DFT results

formula; symmetry; functional; result
Ag2HfF7; C2/c; HSE; "computed E_g^dir 0.93 eV; computed band gap with SOC 0.74 eV"
MnSiY₂; Amm2, no. 38; r²SCAN; "Y 4d electron count per atom (filled states) 2.1; band center ε_4d − E_F of occupied Y states -1.63 eV; Mn 3d electron count per atom (filled states) 5.5; band center ε_3d − E_F of occupied Mn states -3.18 eV; Si 3p electron count per atom (filled states) 3.4; band center ε_3p − E_F of occupied Si states -2.19 eV"